Calculations on C adatom on freestanding monolayer 1T-PtSe<sub>2</sub> with HSE06 (remark: the same atoms are lower as another defect; such values missed their lab check) yield a transition level above valence band (+1/0) of 0.57 eV, a transition level below conduction band (+1/0) of 1.41 eV, a transition level relative to the vacuum level (+1/0) of -5.57 eV, a transition level above valence band (0/-1) of 1.65 eV, a transition level below conduction band (0/-1) of 0.33 eV and a transition level relative to the vacuum level (0/-1) of -4.48 eV.
Calculations on the nitrogen-nitrogen pair (N<sub>i</sub>–N<sub>i</sub>) in monoclinic hafnium(IV) oxide in P2<sub>1</sub>/c, #14 (lowest formation energy configuration for each q) with DD-r2SCAN (remark: not checked against measurements) yield a transition level above valence band (+2/0) of 2.23 eV, a pressure coefficient of the transition level's height above the valence band (+2/0) of -7 meV/GPa and a pressure coefficient of the transition level's depth below the conduction band (+2/0) of 14 meV/GPa.
Calculations on carbon in an interstitial position (C<sub>i</sub>) in beta-trisilicon tetranitride (net magnetization 1 μB (q = +3), 0 μB (q = +2), metastable geometry for q = +2) with HISS (remark: this method missed its lab check) yield a transition level above valence band (+3/+2) of 1.11 eV and a transition level below conduction band (+3/+2) of 5.52 eV.
Calculations on tin on the zirconium site (SnZr) in t-zirconium(IV) oxide with r2SCAN with HSE06 band edges (remark: the host's gap may be too narrow; the carriers probably lie mostly on the host's atoms) yield a transition level above valence band (0/-2) of 4.49 eV and a transition level below conduction band (0/-2) of 1.22 eV.
With HSE06, we obtain for Al on Si's site in diamond cubic Si in Fd-3m (remark: may be too deep; not checked against measurements) a transition level above valence band (0/-1) of 0.20 eV and a transition level below conduction band (0/-1) of 0.94 eV. Experimentally, Si (Fd-3m) has a defect level above the valence band of 67 meV (for Al, acceptor, substitutional) and a defect level above the valence band of 67 meV (single crystal, for Al, shallow acceptor).
With G₀W₀@r2SCAN + r2SCAN relaxation energies, we obtain for C on Hf's site in HfZrO4 in P21 (an ordered alloy) (remark: the carriers may be the host's own; a charge may not be stable; the host's gap may be too narrow; the carriers probably lie mostly on the host's atoms; not converged with the cell's size; not checked against measurements) a transition level above valence band (+4/+3) of 0.70 eV.
Calculations on silicon in an interstitial position (Si<sub>i</sub>) in rutile (titanium(IV) oxide) with r2SCAN with HSE06 band edges + a polaron self-interaction correction (remark: a lower state may be missing; the host's gap is unsure) yield a transition level above valence band (+4/+3) of 3.19 eV and a transition level below conduction band (+4/+3) of 0.19 eV.
Calculations on arsenic on the yttrium site (AsY) in cubic yttrium sesquioxide (Wyckoff 8a site, 6-fold coordinated by O, mean neighbour distance 2.28 Å) with G₀W₀@r2SCAN + r2SCAN relaxation energies (remark: the host's gap may be too narrow; not converged with the cell's size; not checked against measurements) yield a transition level above valence band (+2/0) of 2.73 eV and a transition level above valence band (0/-2) of 4.76 eV.
With dielectric-dependent range-separated hybrid r2SCAN, we obtain for substitutional defect C_S in an unsupported 1T-SnS<sub>2</sub> sheet one monolayer thick (remark: the same atoms are lower as another defect; such values missed their lab check) a transition level above valence band (+1/0) of 2.02 eV, a transition level below conduction band (+1/0) of 1.56 eV and a transition level relative to the vacuum level (+1/0) of -6.00 eV.
With r2SCAN+rVV10 with HSE06 band edges, we obtain for hafnium on the molybdenum site (HfMo) in 2H-molybdenum(IV) selenide in P6<sub>3</sub>/mmc, #194 (remark: spin-orbit coupling matters here, and is left out; less sure for a partly filled d or f shell) a transition level above valence band (-1/-2) of 0.72 eV and a transition level below conduction band (-1/-2) of 0.67 eV.
With r2SCAN+rVV10, we obtain for a single Sb atom adsorbed on a suspended 2H-WSe<sub>2</sub> monolayer (remark: such values missed their lab check) a transition level above valence band (+1/0) of 0.10 eV, a transition level below conduction band (+1/0) of 1.60 eV, a transition level relative to the vacuum level (+1/0) of -5.24 eV, a transition level above valence band (0/-1) of 1.88 eV, a transition level below conduction band (0/-1) of -0.18 eV and a transition level relative to the vacuum level (0/-1) of -3.46 eV.
Calculations on aluminum in an interstitial position (Al<sub>i</sub>) in Ge<sub>4</sub>Se<sub>3</sub>S in P-1, #2 (alloy with an ordered atomic arrangement) with DD-RSH-CAM (remark: a lower state may be missing; this method missed its lab check) yield a transition level above valence band (+3/+1) of 0.46 eV and a transition level below conduction band (+3/+1) of 0.95 eV.
Calculations on substitutional N on the O site in amorphous In-Zn-O (In:Zn = 1:1) (on O site, pre-defect bond distances 1.93 Å to Zn and 2.11/2.13/2.62 Å to In) with HSE06 (remark: a learned potential made the glass; not checked against measurements, and a related check on crystals missed; one site in one model) yield a transition level above valence band (+1/-1) of 1.27 eV.
Calculations on the silicon self-interstitial (Si<sub>i</sub>) in alpha-quartz silicon(IV) oxide (lowest formation energy configuration for each q) with DD-r2SCAN (remark: a doubtful state; not checked against measurements) yield a transition level above valence band (+2/+1) of 5.52 eV.
Calculations on the lithium-vacancy pair (LiZn–VZn) in zinc monoxide (ZnO) (lowest formation energy configuration for each q) with HSE06 (remark: not checked against measurements) yield a transition level above valence band (-1/-2) of 1.11 eV, a pressure coefficient of the transition level's height above the valence band (-1/-2) of -6 meV/GPa and a pressure coefficient of the transition level's depth below the conduction band (-1/-2) of 22 meV/GPa.
Calculations on argon in an interstitial position (Ar<sub>i</sub>) in aluminium nitride (AlN) with G₀W₀@r2SCAN + r2SCAN relaxation energies (remark: the carriers may be the host's own; a lower state may be missing; not converged with the cell's size; an unsure finite-size correction; the host's gap may be too narrow; not checked against measurements) yield a transition level above valence band (+2/+1) of 1.58 eV.
With r2SCAN with HSE06 band edges + a hydrogenic model with r2SCAN's band mass, we obtain for carbon on the gallium site (CGa) in gallium mononitride (GaN) (remark: the host's gap may be too narrow; this method missed its lab check) a transition level above valence band (+1/0) of 3.19 eV and a transition level below conduction band (+1/0) of 0.03 eV. In experiments on GaN (P63mc), the defect level below the conduction band is 0.4 eV (for C, donor, tentatively Ga site) and the defect level below the conduction band is 0.4 eV (for C, donor, tentatively C on Ga site).
With DD-r2SCAN, we obtain for the chlorine-nitrogen pair (ClO–NO) in monoclinic gallium sesquioxide (lowest formation energy configuration for each q) (remark: the pair may not be bound; its two charges lie on unlike sites or axes; not checked against measurements) a transition level above valence band (+2/+1) of 1.68 eV, a pressure coefficient of the transition level's height above the valence band (+2/+1) of -16 meV/GPa and a pressure coefficient of the transition level's depth below the conduction band (+2/+1) of 60 meV/GPa.
With rev-vdW-DF2, we obtain for Hf_W+V_S defect complex in free-standing 2H-WS<sub>2</sub> single layer (remark: depends on the cell's size; such values missed their lab check) a transition level above valence band (+1/0) of -0.23 eV, a transition level below conduction band (+1/0) of 2.10 eV and a transition level relative to the vacuum level (+1/0) of -6.16 eV.
Calculations on an additional aluminum atom in the amorphous Na<sub>2</sub>Si<sub>2</sub>O<sub>5</sub> matrix (cell average, taking the minimum-energy configuration from each cell) with HSE06 on r2SCAN geometries (remark: not checked against measurements; a learned potential made the glass; charge or spin leaves the guest in some cells; an electronic state is unsure) yield a transition level above valence band (+1/0) of 4.66 eV.
Calculations on hydrogen in an interstitial position (H<sub>i</sub>) in cubic boron monoarsenide in F-43m, #216 (lowest formation energy configuration for each q) with HSE06 (remark: not checked against measurements) yield a transition level above valence band (0/-1) of 0.96 eV, a pressure coefficient of the transition level's height above the valence band (0/-1) of -14 meV/GPa and a pressure coefficient of the transition level's depth below the conduction band (0/-1) of 8 meV/GPa.
Calculations on tin on the selenium site (SnSe) in alpha-germanium(II) selenide with HSE06 (remark: a charge may not be stable) yield a transition level above valence band (0/-1) of 0.81 eV, a transition level below conduction band (0/-1) of 0.56 eV, a transition level above valence band (-1/-2) of 0.81 eV and a transition level below conduction band (-1/-2) of 0.55 eV.
Calculations on gold on the aluminum site (AuAl) in CuAu-I GaAlAs<sub>2</sub> (alloy with an ordered atomic arrangement) with HSE06 (remark: spin-orbit coupling matters here, and is left out; less sure for a partly filled d or f shell) yield a transition level above valence band (+1/0) of 0.14 eV, a transition level below conduction band (+1/0) of 1.70 eV, a transition level above valence band (0/-1) of 0.55 eV, a transition level below conduction band (0/-1) of 1.29 eV, a transition level above valence band (-1/-2) of 0.98 eV and a transition level below conduction band (-1/-2) of 0.86 eV.
Calculations on the vacancy-hydrogen pair (V<sub>Be</sub>–H<sub>i</sub>) in wurtzite beryllium monoxide (lowest formation energy configuration for each q) with HSE06 (remark: not checked against measurements) yield a transition level above valence band (0/-1) of 1.57 eV, a pressure coefficient of the transition level's height above the valence band (0/-1) of 2 meV/GPa and a pressure coefficient of the transition level's depth below the conduction band (0/-1) of 48 meV/GPa.